First-principles data

r2SCAN run on Sc6C2Bi3 (I4/mmm, No. 139) finished: calculated energy gap including spin-orbit interaction = 0.00 eV
r2SCAN run on SrNi4Sn6 (I-42m) finished: calculated energy gap including spin-orbit interaction = 0.00 eV
r2SCAN+rVV10 run on FrYbCdTe3 (Cmcm, No. 63) finished: calculated energy gap including spin-orbit interaction = 0.00 eV
r2SCAN run on V2Rh3Ir3 (Amm2) finished: calculated energy gap including spin-orbit interaction = 0.00 eV
r2SCAN run on HfZrO (P2_1/c, No. 14) finished: calculated energy gap including spin-orbit interaction = 0.00 eV
HSE06 run on NiSi64 (R-3m, No. 166) finished: calculated energy gap including spin-orbit interaction = 0.89 eV
r2SCAN run on Sr5Au2Si2 (Cmce, No. 64) finished: calculated energy gap including spin-orbit interaction = 0.00 eV
HSE06 run on Ag3Bi (P63/mmc) finished: calculated energy gap including spin-orbit interaction = 0.00 eV